DFT results

zinc blende AlSb was studied in an optimally tuned hybrid (PBE-based, with a spin-orbit correction), where its calculated band gap indirectness (E_dir − E_g) from the optimally tuned hybrid equals 0.54 eV. Within an optimally tuned hybrid (PBE-based, with a spin-orbit correction), BCu2GaS4 (space group I-4) is found to have a calculated band gap indirectness (E_dir − E_g) from the optimally tuned hybrid of 0.00 eV. rock-salt SrO (space group Fm-3m) was studied in an optimally tuned hybrid (PBE-based, with a spin-orbit correction), where its calculated band gap indirectness (E_dir − E_g) from the optimally tuned hybrid equals 0.08 eV. Within an optimally tuned hybrid (PBE-based, with a spin-orbit correction), thortveitite-type As2Mg2O7 is found to have a calculated band gap indirectness (E_dir − E_g) from the optimally tuned hybrid of 0.00 eV. N2Sr2Zn (space group I4/mmm) was studied in an optimally tuned hybrid (PBE-based, with a spin-orbit correction), where its calculated band gap indirectness (E_dir − E_g) from the optimally tuned hybrid equals 0.00 eV. Ag2HgI2S (space group Cmc2_1) was studied in an optimally tuned hybrid (PBE-based, with a spin-orbit correction), where its calculated band gap indirectness (E_dir − E_g) from the optimally tuned hybrid equals 0.02 eV. O12Sc6W (space group R-3) was studied in an optimally tuned hybrid (PBE-based, with a spin-orbit correction), where its calculated band gap indirectness (E_dir − E_g) from the optimally tuned hybrid equals 0.07 eV. Within an optimally tuned hybrid (PBE-based, with a spin-orbit correction), Ag2BiO3 (space group Pnn2) is found to have a calculated band gap indirectness (E_dir − E_g) from the optimally tuned hybrid of 0.01 eV. LiN3Si2 (space group Cmc2_1) was studied in an optimally tuned hybrid (PBE-based), where its calculated band gap indirectness (E_dir − E_g) from the optimally tuned hybrid equals 0.48 eV, its tuned percentage of short-range HF exchange equals 29.5 % and its spread of the Wannier function used for tuning equals 1.34 Å². AuCs2PS4 (space group Pbcm) was studied in an optimally tuned hybrid (PBE-based, with a spin-orbit correction), where its calculated band gap indirectness (E_dir − E_g) from the optimally tuned hybrid equals 0.00 eV. Within an optimally tuned hybrid (PBE-based), MgCN2 (space group R-3m) is found to have a calculated band gap indirectness (E_dir − E_g) from the optimally tuned hybrid of 0.80 eV, a tuned percentage of short-range HF exchange of 36.4 % and a spread of the Wannier function used for tuning of 3.23 Å². Within an optimally tuned hybrid (PBE-based, with a spin-orbit correction), Ga2SSe (space group P3m1) is found to have a calculated band gap indirectness (E_dir − E_g) from the optimally tuned hybrid of 0.84 eV.